At the the learned potential PET-MAD (on structures that it relaxed and DFT didn't) level, Cs2Li3GaO4 (#72) (ion: Li, by: vacancy) shows a lithium vacancy migration energy E_m (machine-learning interatomic potential) of 0.35 eV and a ML-potential V_Li diffusion barrier E_mig for transport in all three directions of 2.91 eV.